Compound; Space group; Case; Theory; Remark; Result
monoclinic IGZO (InGaZnO4); P2/m; S substitutional on O, Ga and Zn ordered in rows, charge +1, spin 1/2, on the O site with 2 Ga and 2 Zn at a mean 2.03 Å, about Cs symmetry, nucleus: O with 1 Zn at 1.95 Å and 3 In at 2.17 to 2.18 Å, 2.94 Å from the atom with the most spin; DD-PBE0 on HSE06 geometries; this charge is never the stable one; "isotropic ¹⁷O hyperfine coupling a -16.5 MHz; axial ¹⁷O hyperfine coupling b (A∥ = a + 2b) -11.7 MHz; quadrupole coupling eQVzz/h of ¹⁷O -0.85 MHz; net spin on the atom (in its Voronoi cell) 0.069 electrons"
amorphous HfO2 with 6.7 OH per 100 Å² of surface; -; "bis(ethylcyclopentadienyl)ruthenium adsorbed on a full inhibitor layer of ethanol (bound by EtOH + OH* → C2H5O* + H2O; 5.9 per nm²), less one molecule per cell,, supercell area of 1.19 nm²"; transition-state theory on ωB97M-V//r2SCAN+rVV10; "not checked against measurements; one patch of a glass that a learned potential made; with estimated vibrations"; "Arrhenius activation energy of molecular desorption (250 °C) 0.93 eV; log10 of the rate constant of molecular desorption in s⁻¹ (150 °C) 7.2; log10 of the rate constant of molecular desorption in s⁻¹ (250 °C) 9.3; log10 of the rate constant of molecular desorption in s⁻¹ (350 °C) 10.7"
amorphous oxide with a metal composition of In:Ga:Zn = 1:3:6; -; "Zn atom (bonded to 3 O; to 4 O without the defect; 2.01 Å from the defect) at an O vacancy (charge 0; the missing O was bonded to 1 Ga and 3 Zn; nearest metals Zn at 1.4 Å, Zn at 1.6 Å, Zn at 2.0 Å, Ga at 2.5 Å and Zn at 2.9 Å)"; r²SCAN; "not checked against measurements; a learned potential made the glass; with the core hole its sign may differ"; "initial-state Zn 1s binding-energy shift (relative to its element's mean in the defect-free film) 0.18 eV; initial-state Zn 1s binding-energy shift (relative to the same atom without the defect) 0.84 eV"
clean tungsten (110) surface; -; "bis(tert-butylimido)bis(dimethylamido)molybdenum adsorbed on a full inhibitor layer of (dimethylamino)trimethylsilane (bound by SiMe3(NMe2) → SiC5H14N* + ½ H2; 2.0 per nm²), less one molecule per cell,, supercell area of 1.48 nm²"; transition-state theory on rev-vdW-DF2//r2SCAN+rVV10; "not checked against measurements; the inhibitors move aside, over an unknown barrier; with estimated vibrations"; "Arrhenius activation energy of molecular desorption (250 °C) 2.86 eV; log10 of the rate constant of molecular desorption in s⁻¹ (150 °C) -10.6; log10 of the rate constant of molecular desorption in s⁻¹ (250 °C) -4.0; log10 of the rate constant of molecular desorption in s⁻¹ (350 °C) 0.4"
(101) face of alpha-cristobalite SiO2 with 2.4 O-bound trimethylsilyl groups and 2.4 OH groups per square nanometre; -; reacted CF3COOH (turned into C3H4F3O2 (with CH3 from the slab, on Si)), coverage 0.61 × 10¹⁴ cm⁻²; r2SCAN on r2SCAN+rVV10 geometries; "one of several forms of this termination; other products may be lower"; shift of the vacuum level by the adsorbate (relative to the adsorbate-free surface) 0.14 eV
Si0.5Ge0.5(100) with coadsorbed OH (on every dimer Si) and H (on every dimer Ge) in an alternating-side pattern along the row; -; etch step (*Ge)2(*GeH)Si(OH) + HBr(g) → (*Ge)2(*GeH)SiBr + H2O(g) (HBr replacing OH), at the Si atom initially bonded to one O (1.66 Å) and three Ge (2.39, 2.39, 2.46 Å), 1.66 Å bond cleaved, 1.22 nm² surface cell; transition-state theory on r2SCAN+rVV10; "this method missed its lab check on barriers; one random arrangement of the alloy"; "log10 of the rate of crossing the barrier in s⁻¹ (from the gas at 1 Torr, per free site, 25 °C) -3.5; log10 of the rate of crossing the barrier in s⁻¹ (from the gas at 1 Torr, per free site, 250 °C) -1.1; log10 of the rate of crossing the barrier in s⁻¹ (from the gas at 1 Torr, per free site, 600 °C) 0.2; log10 of the rate constant of crossing the barrier in s⁻¹ (from the adsorbed state, 25 °C) -0.1; log10 of the rate constant of crossing the barrier in s⁻¹ (from the adsorbed state, 250 °C) 5.2; log10 of the rate constant of crossing the barrier in s⁻¹ (from the adsorbed state, 600 °C) 8.0"
amorphous oxide with a metal composition of In:Ga:Zn = 1:1:2; -; "interstitial H (charge 0; as H on metal; nearest metals Zn at 1.7 Å, Zn at 1.7 Å, Ga at 2.7 Å, Zn at 3.1 Å and In at 3.2 Å)"; HSE06 on r2SCAN geometries; "not checked against measurements; a learned potential made the glass; the structure isn't a minimum in HSE06; this form is never the stable one in HSE06"; "standard deviation of the whole ESR pattern from In, Ga and H hyperfine splittings 13.8 mT; standard deviation of the whole ESR pattern from In, Ga and H hyperfine splittings (without the nucleus that adds most) 6.7 mT; participation ratio of the spin (as a share of a cell of about 160 atoms) 0.046"
an isolated pair of neutral Cu and Rh atoms; -; lowest electronic state found, head-on collision, by centre-of-mass energy; scalar-relativistic PBE0; not checked against measurements; "distance of closest approach (at 1 eV) 1.804 Å; distance of closest approach (at 3 eV) 1.703 Å; distance of closest approach (at 10 eV) 1.513 Å; distance of closest approach (at 30 eV) 1.297 Å; distance of closest approach (at 100 eV) 1.048 Å; distance of closest approach (at 300 eV) 0.822 Å"
NbP; I41md; free-standing 0.44 nm thick (112) film, 4 atomic layers, unlike faces with the top one Nb-terminated; RPBE on rescaled r2SCAN geometries; "this method missed its lab check on elements' work functions; counted from a Fermi level inside its gap"; work function (mean of the top and bottom faces) 4.40 eV
gaseous MgCl(OH); -; name: chloro(hydroxo)magnesium; ωB97X-D3(BJ); -; "zero-point energy 0.362 eV; lowest harmonic wavenumber 80 cm-1; highest harmonic wavenumber 4088 cm-1"
SiO2 on Si0.5Ge0.5(001) coherently strained to Si; -; Si dangling bond (backed by two Si and one Ge, a model of the Pb1 centre) near the interface, 1.0 Å into the Si0.5Ge0.5 from interface 1, total charge +1, reaction: Si-H → bare Si + H in a nearby bond; r2SCAN + transition-state theory with a kT/h prefactor; "one path at one site in one model; the same calculation in HSE06 missed its lab check"; "log10 of the zero-point-corrected reverse rate per second (at 125 °C) 6.1; log10 of the zero-point-corrected reverse rate per second (at 400 °C) 9.1"
polar orthorhombic (Pca21) Hf0.5Zr0.5O2 with Ti on 9.38% of the cation sites; -; stress-free, one quasi-random Zr15Hf14Ti3O64 cell, uniform polarization reversal with the polar and spacer layers swapping roles; r2SCAN+rVV10; another path to the same state is lower; "volume per cation site (at the transition state) 35.21 Å³; calculated band gap (at the transition state) 3.84 eV"
gaseous MoO2; -; -; PBE0-D3(BJ); -; "dipole moment 4.49 D; HOMO energy -6.67 eV; calculated HOMO-LUMO gap 3.11 eV; zero-point energy 13.7 kJ/mol; standard entropy at 298 K 276 J/(mol K)"
Si-N cleavage by F⁻(aq) + NH4⁺(aq) in SiF3-NHSiH3 (SiN cluster model); -; reactants plus 3 explicit H2O, preformed etchant complex conc. 1 M, associative mechanism; ωB97M-V/SMD//B3LYP-D4; this method missed its lab check; "Gibbs energy of the fourth intermediate relative to the separated reactants (adduct, 25 °C) -57.7 kJ/mol; Gibbs energy of the fifth transition state relative to the separated reactants (Si-N breaks, 25 °C) -36.6 kJ/mol; Gibbs energy of the product complex relative to the separated reactants (25 °C) -53.9 kJ/mol"
outward diffusion of O at the Pd(100) surface; -; 1.6 O atoms/nm², from its most stable site up to 2.15 Å deep to that on the surface; BEEF-vdW on rescaled rev-vdW-DF2 geometries; -; overall barrier (without zero-point energy) 0.08 eV
clean RuAl(110) slab; -; "C atom (bonded to 3 H and C; one of 2 alike) of intact adsorbed AlMe2(OiPr), coverage 1.00 × 10¹⁴ cm⁻²"; PBEsol ΔSCF on r2SCAN+rVV10 geometries; "its lab check passed, but had no case like this; at best metastable, as a reacted form is lower"; core-level C 1s binding energy (from the Fermi level, calibrated to one measured line) 284.60 eV
one Zr atom on free-standing graphene with a divacancy; -; -; RPBE on r2SCAN+rVV10 geometries; the same calculation in r2SCAN+rVV10 missed its lab check; "binding energy (at its deepest site, against the free atom, positive if bound) 6.88 eV; energy relative to the free atom (at the transition state for passing through) -4.68 eV; energy relative to an adatom on the pristine sheet (at its deepest site) -5.49 eV; energy relative to an adatom on the pristine sheet (at the transition state for passing through) -3.30 eV"
chlorine-assisted activation H2* + Cl* → HCl* + H* on Ru(0001) precovered with 6.9 Cl per nm²; -; A = 1.02 nm²; r2SCAN+rVV10//rev-vdW-DF2; "the same calculation in rev-vdW-DF2 missed its lab check on clean surfaces' barriers; it binds differently on the clean surface; the clean surface's value is doubtful"; energy of the transition state less that on the clean surface, both relative to the gas 1.22 eV
aqueous half-reaction [SnF4(OH)2]²⁻ + 2 H⁺ + 2 e⁻ ⇌ [SnF4]²⁻ + 2 H2O; -; -; PBE0-D3(BJ)/SMD//B3LYP-D4 with 12 explicit outer waters; the method's mean absolute error on like measurements is 0.19 V; standard reduction potential vs SHE 0.13 V
wurtzite Ga0.75Sc0.25N with Gd on 16.7% of the cation sites; -; stress-free, one quasi-random Ga28Sc12Gd8N48 cell; PBEsol; not checked against measurements; longitudinal sound speed along c at open circuit 6.05 km/s
orthorhombic Re2P; Pnma; r2SCAN-optimized geometry with lattice parameters b < a < c; r2SCAN+SOC; -; "product ρλ of resistivity and mean free path (constant mean free path, along a) 16.1 ×10⁻¹⁶ Ω m²; product ρλ of resistivity and mean free path (constant mean free path, along b) 13.5 ×10⁻¹⁶ Ω m²; product ρλ of resistivity and mean free path (constant mean free path, along c) 12.7 ×10⁻¹⁶ Ω m²; product ρλ of resistivity and mean free path (constant mean free path, from the conductivity's mean over directions) 14.0 ×10⁻¹⁶ Ω m²"
N adlayer on the mixed Al/Ni-terminated NiAl(110) surface; -; A = 0.94 nm²; r2SCAN+rVV10//rev-vdW-DF2; "not checked against measurements; the surface itself rearranges"; "mean formation energy per adsorbate (6.4 per nm², against N2(g)) -0.28 eV; mean formation energy per adsorbate (10.7 per nm², against N2(g)) -0.29 eV"
hydroxylated α-Al2O3(0001), with 15.3 bridging OH per nm²; -; Al atom (bonded to 3 Cl, and to O of the surface) of intact adsorbed AlCl3, coverage 0.73 per nm²; HSE06 ΔSCF on r2SCAN+rVV10 geometries; its lab check passed, but had no case like this; core-level Al 2p3/2 binding-energy shift (relative to the substrate's own line) 2.15 eV
V_Si near the interface of 4H-SiC with SiO2 on both polar c-plane faces; -; 3.8 Å deep in 4H-SiC from interface 2, SiO2 on the (000-1) C face, 4-fold C-coordinated site; r²SCAN; "one site in one model; the defect moves or rebonds away from this site; the same calculation in HSE06 missed its lab check"; "effective correlation energy U (charge +1) 0.74 eV; effective correlation energy U (charge 0) -0.28 eV; effective correlation energy U (charge -1) 0.74 eV"